Formula	System	Method	Remark	Result
a Si dangling bond (backed by two Si and one O) near the interface of SiO2 on Si(001) under 1.5% biaxial compression	0.8 Å into the Si from interface 2, Fermi level at the VBM of Si, against H2 molecules	hybrid DFT (HSE06)	one site in one model; not checked against measurements	formation energy starting from the H-saturated site, charge state q = +1 0.56 eV; formation energy starting from the H-saturated site, charge state q = 0 1.03 eV; formation energy starting from the H-saturated site, charge state q = -1 2.18 eV
dangling bond on an N atom bonded to two Si, near Si3N4/polar-Al0.25Ga0.75N interfaces	3.3 Å into the amorphous Si3N4 from interface 1, the metal face, (0001), of Al0.25Ga0.75N against Si3N4, Fermi level at the VBM of Al0.25Ga0.75N, against H2 molecules	HISS	one site in one model; the defect moves or rebonds away from this site; not checked against measurements	formation energy starting from the H-saturated site, charge state q = -1 3.88 eV
carbon dangling bond back-bonded to three silicon atoms near the interface of SiO2 with the (11-20) face of 4H-SiC	0.9 Å into the 4H-SiC from interface 1, Fermi level at the VBM of 4H-SiC, against H2 molecules	DFT (r2SCAN)	one site in one model; not checked against measurements	formation energy starting from the H-saturated site, charge state q = 0 2.08 eV; formation energy starting from the H-saturated site, charge state q = -1 3.57 eV
silicon dangling bond back-bonded to three oxygen atoms near the interface of SiO2 with Si0.75Ge0.25(001) coherently strained to Si	3.6 Å into the amorphous SiO2 from interface 2, Fermi level at the VBM of Si0.75Ge0.25, against H2 molecules	DFT (r2SCAN)	one site in one model; not checked against measurements	formation energy starting from the H-saturated site, charge state q = +1 2.38 eV; formation energy starting from the H-saturated site, charge state q = 0 1.88 eV
a Ge dangling bond (backed by two Si and one Ge) near the interface of SiO2 on relaxed Si0.5Ge0.5(001)	1.4 Å into the Si0.5Ge0.5 from interface 1, Fermi level at the VBM of Si0.5Ge0.5, against H2 molecules	hybrid DFT (HSE06)	one site in one model; not checked against measurements	formation energy starting from the H-saturated site, charge state q = +1 0.75 eV; formation energy starting from the H-saturated site, charge state q = 0 0.78 eV; formation energy starting from the H-saturated site, charge state q = -1 1.39 eV